r²SCAN+rVV10 shifted to the HSE06 gap run on Na2AgScCl6 in R3 finished: lowest photon energy with direct absorption coefficient α_dir ≥ 1 μm⁻¹ = 4.70 eV, calculated blueshift of the absorption onset from the bandgap = 0.12 eV, lowest photon energy with direct absorption coefficient α_dir ≥ 10 μm⁻¹ = 4.74 eV, direct optical absorption coefficient α at λ = 589 nm = 0.00 per μm, ideal solar cell efficiency for a 0.5 μm thick absorber with direct absorption only = 0.0 %
r²SCAN+rVV10 shifted to the HSE06 gap run on Cs2CeAcS4 in P2/m finished: lowest photon energy with direct absorption coefficient α_dir ≥ 1 μm⁻¹ = 3.24 eV, calculated blueshift of the absorption onset from the bandgap = 0.18 eV, lowest photon energy with direct absorption coefficient α_dir ≥ 10 μm⁻¹ = 5.29 eV, direct optical absorption coefficient α at λ = 589 nm = 0.00 per μm, ideal solar cell efficiency for a 0.5 μm thick absorber with direct absorption only = 1.7 %
r²SCAN+rVV10 shifted to the HSE06 gap run on Cs2LiInBr6 in R-3m finished: lowest photon energy with direct absorption coefficient α_dir ≥ 1 μm⁻¹ = 3.74 eV, calculated blueshift of the absorption onset from the bandgap = 0.32 eV, lowest photon energy with direct absorption coefficient α_dir ≥ 10 μm⁻¹ = 4.23 eV, direct optical absorption coefficient α at λ = 589 nm = 0.00 per μm, ideal solar cell efficiency for a 0.5 μm thick absorber with direct absorption only = 0.5 %
r²SCAN shifted to the HSE06 gap run on PZT 50/50 in P4mm finished: lowest photon energy with direct absorption coefficient α_dir ≥ 1 μm⁻¹ = 3.96 eV, calculated blueshift of the absorption onset from the bandgap = 0.49 eV, lowest photon energy with direct absorption coefficient α_dir ≥ 10 μm⁻¹ = 4.45 eV, direct optical absorption coefficient α at λ = 589 nm = 0.00 per μm, ideal solar cell efficiency for a 0.5 μm thick absorber with direct absorption only = 0.0 %
r²SCAN shifted to the HSE06 gap run on Sr2CaWO6 in P21/c finished: lowest photon energy with direct absorption coefficient α_dir ≥ 1 μm⁻¹ = 4.91 eV, calculated blueshift of the absorption onset from the bandgap = 0.26 eV, lowest photon energy with direct absorption coefficient α_dir ≥ 10 μm⁻¹ = 5.09 eV, direct optical absorption coefficient α at λ = 589 nm = 0.00 per μm, ideal solar cell efficiency for a 0.5 μm thick absorber with direct absorption only = 0.0 %
r²SCAN+U shifted to the HSE06 gap run on nickel(II) sulfate in Pnma finished: lowest photon energy with direct absorption coefficient α_dir ≥ 1 μm⁻¹ = 5.20 eV, calculated blueshift of the absorption onset from the bandgap = 0.03 eV, lowest photon energy with direct absorption coefficient α_dir ≥ 10 μm⁻¹ = 5.77 eV, direct optical absorption coefficient α at λ = 589 nm = 0.00 per μm, ideal solar cell efficiency for a 0.5 μm thick absorber with direct absorption only = 0.0 %
r²SCAN shifted to the HSE06 gap run on ZnVTeO6 in C2/c finished: lowest photon energy with direct absorption coefficient α_dir ≥ 1 μm⁻¹ = 2.90 eV, calculated blueshift of the absorption onset from the bandgap = 0.15 eV, lowest photon energy with direct absorption coefficient α_dir ≥ 10 μm⁻¹ = 2.95 eV, direct optical absorption coefficient α at λ = 589 nm = 0.00 per μm, ideal solar cell efficiency for a 0.5 μm thick absorber with direct absorption only = 4.9 %
r²SCAN shifted to the HSE06 gap run on strontium metatantalate in P-31m finished: lowest photon energy with direct absorption coefficient α_dir ≥ 1 μm⁻¹ = 6.09 eV, calculated blueshift of the absorption onset from the bandgap = 0.03 eV, lowest photon energy with direct absorption coefficient α_dir ≥ 10 μm⁻¹ = 6.33 eV, direct optical absorption coefficient α at λ = 589 nm = 0.00 per μm, ideal solar cell efficiency for a 0.5 μm thick absorber with direct absorption only = 0.0 %
r²SCAN shifted to the HSE06 gap run on Rb2GdInO4 in P-3m1 finished: lowest photon energy with direct absorption coefficient α_dir ≥ 1 μm⁻¹ = 3.81 eV, calculated blueshift of the absorption onset from the bandgap = 0.30 eV, lowest photon energy with direct absorption coefficient α_dir ≥ 10 μm⁻¹ = 4.67 eV, direct optical absorption coefficient α at λ = 589 nm = 0.00 per μm, ideal solar cell efficiency for a 0.5 μm thick absorber with direct absorption only = 0.4 %
r²SCAN+rVV10 shifted to the HSE06 gap run on RaCaBr4 in P2/c finished: lowest photon energy with direct absorption coefficient α_dir ≥ 1 μm⁻¹ = 5.61 eV, calculated blueshift of the absorption onset from the bandgap = 0.11 eV, lowest photon energy with direct absorption coefficient α_dir ≥ 10 μm⁻¹ = 6.35 eV, direct optical absorption coefficient α at λ = 589 nm = 0.00 per μm, ideal solar cell efficiency for a 0.5 μm thick absorber with direct absorption only = 0.0 %
r²SCAN shifted to the HSE06 gap run on CuMgP2O7 in C2 finished: lowest photon energy with direct absorption coefficient α_dir ≥ 1 μm⁻¹ = 4.04 eV, calculated blueshift of the absorption onset from the bandgap = 0.10 eV, lowest photon energy with direct absorption coefficient α_dir ≥ 10 μm⁻¹ = 4.56 eV, direct optical absorption coefficient α at λ = 589 nm = 0.00 per μm, ideal solar cell efficiency for a 0.5 μm thick absorber with direct absorption only = 0.0 %
r²SCAN shifted to the HSE06 gap run on Tl2Se2O5 in P1 finished: lowest photon energy with direct absorption coefficient α_dir ≥ 1 μm⁻¹ = 4.47 eV, calculated blueshift of the absorption onset from the bandgap = 0.17 eV, lowest photon energy with direct absorption coefficient α_dir ≥ 10 μm⁻¹ = 4.74 eV, direct optical absorption coefficient α at λ = 589 nm = 0.00 per μm, ideal solar cell efficiency for a 0.5 μm thick absorber with direct absorption only = 0.0 %
r²SCAN shifted to the HSE06 gap run on ScInO3 in Pnma finished: lowest photon energy with direct absorption coefficient α_dir ≥ 1 μm⁻¹ = 4.88 eV, calculated blueshift of the absorption onset from the bandgap = 0.43 eV, lowest photon energy with direct absorption coefficient α_dir ≥ 10 μm⁻¹ = 5.70 eV, direct optical absorption coefficient α at λ = 589 nm = 0.00 per μm, ideal solar cell efficiency for a 0.5 μm thick absorber with direct absorption only = 0.0 %
r²SCAN+U+rVV10 shifted to the HSE06 gap run on Rb3Mn2Br2Cl5 in I4/mmm finished: lowest photon energy with direct absorption coefficient α_dir ≥ 1 μm⁻¹ = 5.44 eV, calculated blueshift of the absorption onset from the bandgap = 0.22 eV, lowest photon energy with direct absorption coefficient α_dir ≥ 10 μm⁻¹ = 5.76 eV, direct optical absorption coefficient α at λ = 589 nm = 0.00 per μm, ideal solar cell efficiency for a 0.5 μm thick absorber with direct absorption only = 0.0 %
r²SCAN shifted to the HSE06 gap run on K2Cd2TeO6 in C2/m finished: lowest photon energy with direct absorption coefficient α_dir ≥ 1 μm⁻¹ = 4.15 eV, calculated blueshift of the absorption onset from the bandgap = 0.79 eV, lowest photon energy with direct absorption coefficient α_dir ≥ 10 μm⁻¹ = 4.91 eV, direct optical absorption coefficient α at λ = 589 nm = 0.00 per μm, ideal solar cell efficiency for a 0.5 μm thick absorber with direct absorption only = 0.2 %
r²SCAN+rVV10 shifted to the HSE06 gap run on C5H4BaN2O5 in P-1 finished: lowest photon energy with direct absorption coefficient α_dir ≥ 1 μm⁻¹ = 4.89 eV, calculated blueshift of the absorption onset from the bandgap = 0.00 eV, lowest photon energy with direct absorption coefficient α_dir ≥ 10 μm⁻¹ = 4.90 eV, direct optical absorption coefficient α at λ = 589 nm = 0.00 per μm, ideal solar cell efficiency for a 0.5 μm thick absorber with direct absorption only = 0.0 %